Computed values

Task: estimate the r²SCAN+rVV10 result for C10H9NO6 (P-1).
Answer: shortest C–H distance 1.08 Å, shortest C–O distance 1.21 Å, shortest O–N distance 1.22 Å and NN C–C separation 1.39 Å

Task: estimate the r²SCAN+rVV10 result for C7H7Br2N (P21/c).
Answer: shortest C–H distance 1.08 Å, shortest C–N distance 1.34 Å and shortest C–Br distance 1.99 Å

Task: estimate the r²SCAN result for N1 Ti4 (Pm-3m) (remark: metallic, and in good metals electrons carry most of the heat).
Answer: Pugh ratio (K/G) 1.85, speed of longitudinal sound waves 7.71 km/s, transverse acoustic velocity 4.32 km/s, average sound speed v_avg 4.81 km/s, ΘD 589 K and glass limit of κ_lat 1.5 W m-1 K-1

Q: What does r²SCAN give for Fe5 Pt1 Rh6 (Cmmm)?
A: The average Bader volume of Fe is 10.2 Å3, the average Bader volume of Rh is 16.0 Å3 and the average Bader volume of Pt is 17.1 Å3.